Calculated properties

crystal & symmetry & method & remark & excess enthalpy over a mechanical mixture of I-42d AgGaS$_{2}$ and I-42d AgAlS$_{2}$ [meV atom⁻¹] \\
\hline
Ag4AlGa3S8 & C2 & PBEsol+D3 & doubtful: it includes the strain energy of another functional's geometry & 0.746 \\
Ag$_{2}$AlGaS$_{4}$ & C2 & PBEsol & doubtful: it relaxed to a cell whose proportions differ from the given one's by over 8% & 1.325 \\